Computed values

We ran DFT-PBEsol on the lead platinum selenide PbPtSe in No. 152 and found that its energy cost of the most favourable interchange of two atoms of different species is 3.31 eV.

We ran DFT-r2SCAN on AlW2Sc2C2N in No. 194 and found that its energy cost of the most favourable interchange of two atoms of different species is 0.74 eV.

When the calcium osmium silicide CaOs2Si2 in No. 139 is calculated with DFT-r2SCAN, the energy cost of the most favourable interchange of two atoms of different species is 2.67 eV.